Computed values

compound	space group	functional	result
Ga2OF4	P21/c	HSE06	calculated minimum vertical gap between the valence and conduction bands 4.99 eV
PbSe4	P212121	HSE06	calculated minimum vertical gap between the valence and conduction bands 1.49 eV; calculated E$_{g}$ (with SOC) 1.20 eV